Calculated properties

With r2SCAN shifted to the HSE06 gap with spin–orbit coupling, we obtain for CaBi2S4 (space group Pnma, #62) an index of refraction along a at a wavelength of 589 nm of 3.87, a real part of the refractive index for E ∥ b at 589 nm of 3.70 and an index of refraction along c at a wavelength of 589 nm of 3.67. With r2SCAN+U, we obtain for Ce2UO6 (space group P-3m1, #164) a net magnetic moment μ of 0.2 μ_B/atom. With r²SCAN, we obtain for K2Cr2HAsO10 (space group P3221) a minimum hydrogen–oxygen bond distance d_min of 1.20 Å, a minimum chromium–oxygen bond distance d_min of 1.60 Å, a minimum arsenic–oxygen bond distance d_min of 1.67 Å and a minimum potassium–oxygen bond distance d_min of 2.71 Å. With r2SCAN+rVV10, we obtain for LaSnBi (space group Cmcm, #63) a plasma frequency of 4.65 eV, an RMS Fermi velocity of 9.16 ×10⁵ m/s, a λ × ρ0 of 22.8 ×10⁻¹⁶ Ω m², an ωp,min of 1.86 eV, a maximum plasma frequency of 5.80 eV and a resistivity–mean free path product along the best axis of 15.8 ×10⁻¹⁶ Ω m². Calculations on Ti5FeNi4 (space group P4/mmm, #123) with r²SCAN yield a density of states at the Fermi level of 0.80 per eV per atom. Calculations on Y2AgAu2 (space group P4/mbm, #127) with r²SCAN yield an ε1 at 633 nm of -9.7 and an imaginary permittivity ε″ at 633 nm of 11. Calculations on ThTiSi3 (space group P6_3/mmc, #194) with r²SCAN yield an unscreened intraband plasma energy of 3.34 eV, a smallest principal Drude plasma energy ħω_p of 2.98 eV, a lowest bulk plasmon energy of 16.56 eV, a solar absorptance of an opaque sample of 46 %, a daylight transmittance of a 10 nm film of 18 % and a width of the hyperbolic frequency range of 0.00 eV. Calculations on La21Mn8C12Sb7 (space group Fm-3m, #225) with r²SCAN yield a net magnetic moment μ of 0.0 μ_B/atom. With r²SCAN, we obtain for Pd3Te2Se2 (space group C2/m, #12) an unscreened intraband plasma energy of 3.39 eV, a smallest principal Drude plasma energy ħω_p of 2.68 eV, a lowest bulk plasmon energy of 17.84 eV, a Q_LSP (−ε′/ε″) at 633 nm of 0.85, a solar absorptance of an opaque sample of 30 % and a daylight transmittance of a 10 nm film of 29 %. With HSE, we obtain for Gd2Ge2O7 (space group Fd-3m, #227) a calculated energy band gap of 4.7 eV. With r²SCAN, we obtain for MgTiB4 (space group P6/mmm) a ρλ along the worst axis of 20.9 ×10⁻¹⁶ Ω m². Calculations on SrPd2Ga3 (space group Cmcm, #63) with r²SCAN yield an electric field gradient Vzz at Sr of -3.86 ×10²¹ V/m², a (Vxx − Vyy)/Vzz at the Sr site of 0.28, a Sr quadrupolar coupling magnitude of 28.4 MHz, a highest Sr NQR frequency of 4.71 MHz, an electric field gradient Vzz at Pd of -4.20 ×10²¹ V/m² and a (Vxx − Vyy)/Vzz at the Pd site of 0.76.